{"compound": "Y2Pt3Si", "space_group": "R-3m, rhombohedral", "method": "HSE06", "E_f [eV/atom]": -1.28}
{"compound": "Pb2Ag2SeTeF2", "space_group": "P4mm, tetragonal", "method": "PET-MAD-S 1.6 (machine-learned potential)", "E_f [eV/atom]": -1.16}